Calculated properties

r2SCAN+rVV10 run on C8H7N3O3 in Cc finished: ΔE_hull = 434 meV per atom, E_coh per atom = 4.89 eV per atom, D_calc = 1.58 g/cm³
r²SCAN run on Cl2CsO2P in Pnma finished: ΔE_hull = 0.0 meV per atom, E_coh per atom = 3.98 eV per atom, D_calc = 3.10 g/cm³